First-principles data

monoclinic hafnium(IV) oxide (P2₁/c, #14), V_Hf defect, charge -3, spin 1/2, about C1 symmetry, nucleus: Hf with 7 O at 1.95 to 2.28 Å, 4.65 Å from the atom with the most spin
functional: hybrid DFT (HSE06)
remark: this charge is never the stable one; the isotropic part lacks core polarization
isotropic component of the ¹⁷⁷Hf hyperfine tensor: 1.56 MHz
¹⁷⁷Hf anisotropic hyperfine parameter b (A∥ = a + 2b): 0.26 MHz